Simulation summary

We ran RPBE on the (10-11) surface of Mo3Te4 in R-3 and found that its workfunction is 4.8 eV.

We ran DFT-r2SCAN on the (121) surface of TmPt3Si2 in No. 74 and found that its workfunction is 4.5 eV.

When the (110) surface of NaIn in Fd-3m is calculated with DFT-r2SCAN, the workfunction is 3.3 eV.

When the (11-20) surface of corundum-type titanium sesquioxide in No. 167 is calculated with DFT-r2SCAN, the workfunction is 3.8 eV. Experiment gives Ti2O3 (R-3c) a work function of 3.9 eV (single crystal, (10-12) face, UHV cleaved).

When the (100) surface of V2FeSi in No. 40 is calculated with DFT-r2SCAN, the workfunction is 3.8 eV.

When the (101) surface of dithorium triselenide (Th2Se3) in No. 62 is calculated with DFT-r2SCAN, the workfunction is 3.9 eV.

When the (105) surface of Y3BiTe2 in No. 71 is calculated with DFT-r2SCAN, the workfunction is 2.9 eV.

When the (123) surface of Mn5Co6Ge in Immm is calculated with DFT-r2SCAN, the workfunction is 4.4 eV.

We ran DFT-r2SCAN on the (110) surface of TiCoPt in No. 107 and found that its workfunction is 4.5 eV.

When the (112) surface of Fe3Co4 in I4/mmm is calculated with DFT-r2SCAN, the workfunction is 4.5 eV.

When the (401) surface of ScZr5N4 in C2/m is calculated with DFT-PBEsol, the workfunction is 3.5 eV.

We ran DFT-r2SCAN on the (01-15) surface of Fe6CoGe in No. 166 and found that its workfunction is 4.2 eV.

We ran r2SCAN+rVV10 on the (001) surface of Sc5Ga2Sb in No. 140 and found that its workfunction is 3.9 eV.

We ran DFT-PBEsol on the (310) surface of Ti3Cu2O in No. 213 and found that its workfunction is 4.0 eV.

When the (1-10) surface of CoNi7Si8 in No. 2 (without spin polarization) is calculated with DFT-PBEsol, the workfunction is 4.6 eV.

When the (011) surface of Sc2ZrN2 in No. 71 is calculated with DFT-r2SCAN, the workfunction is 3.2 eV.

When the (041) surface of ErPdGa2 in No. 63 is calculated with DFT-r2SCAN, the workfunction is 3.9 eV.

We ran DFT-r2SCAN on the (10-11) surface of Pr2Co14Al3 in No. 166 and found that its workfunction is 3.6 eV.

We ran r2SCAN+rVV10 on the (10-1) surface of Sc6Sb5Te in No. 12 and found that its workfunction is 4.0 eV.

When the (001) surface of Nb2Si in I4/mcm is calculated with DFT-r2SCAN, the workfunction is 4.5 eV.

We ran r2SCAN+rVV10 on the (210) surface of ZrCoP in No. 62 (without spin polarization) and found that its workfunction is 4.0 eV.

We ran r2SCAN+rVV10 on the (001) surface of NiIrCl6 in C2 and found that its workfunction is 6.9 eV.

When the (10-1) surface of FePdSb6 in No. 12 (without spin polarization) is calculated with DFT-r2SCAN, the workfunction is 4.8 eV.

When the (10-11) surface of Ti3V2Si3 in No. 193 is calculated with DFT-r2SCAN, the workfunction is 3.7 eV.

We ran DFT-r2SCAN on the (201) surface of TiVO4 in No. 12 and found that its workfunction is 5.6 eV.

We ran r2SCAN+rVV10 on the (121) surface of CrAu4 in No. 87 and found that its workfunction is 5.0 eV.

When the (100) surface of Rh2InTe in No. 14 is calculated with DFT-r2SCAN, the workfunction is 4.9 eV.

When the (151) surface of MgZr2In3 in No. 65 is calculated with DFT-r2SCAN, the workfunction is 4.0 eV.

When the (131) surface of BaCuAs2 in No. 63 is calculated with r2SCAN+rVV10, the workfunction is 3.6 eV.

When the (211) surface of MgNiIn4 in No. 140 (without spin polarization) is calculated with DFT-r2SCAN, the workfunction is 3.9 eV.

When the (201) surface of La2Pd2Al in No. 15 is calculated with DFT-r2SCAN, the workfunction is 2.9 eV.

When the (101) surface of TaMoB in P4/mbm is calculated with DFT-r2SCAN, the workfunction is 3.8 eV.